orthorhombic Li2AuF5 (No. 63) / DFT (LDA) (remark: doubtful: it relaxed to a cell whose proportions differ from the given one's by over 8%) / volume 12.9 Å³ per atom